GaAl3N4 (space group Pm) (-1% uniaxial strain along [100]) was studied in PBE, where its cell parameter a equals 5.031 angstrom, its b equals 3.156 angstrom, its unit-cell edge length c equals 5.464 angstrom, its density ρ equals 3.956 g/cm^3, its nearest-neighbor distance averaged over all atoms equals 1.905 angstrom and its distance from aluminum to the closest atom in its first coordination shell equals 1.887 angstrom.
Within PBEsol, orthorhombic WMo6 (space group Fmmm, No. 69) (under biaxial strain of +1.5% in the (001) plane) is found to have a cell parameter a of 3.179 angstrom, a b of 4.499 angstrom, a unit-cell edge length c of 30.65 angstrom, a density ρ of 11.51 g/cm^3, a nearest-neighbor distance averaged over all atoms of 2.703 angstrom and a distance from molybdenum to the closest atom in its first coordination shell of 2.700 angstrom.